RPBE//rev-vdW-DF2 run on SiHCl3(ads) → SiHCl2(ads) + Cl(ads) on the W(110) surface (remark: it probably has a faster way to split; the saddle is mainly another motion than the bond's breaking) finished: apparent activation energy relative to the gas-phase reactant = 0.73 eV